First-principles data

## CaNi5H7 [P63mc], element: H
r²SCAN results
mean H–host binding energy: 0.26 eV
volume change upon hydrogen uptake relative to the hydrogen-free structure: 28.9 %
decomposition energy after full hydrogen extraction (negative if stable): 1 meV/atom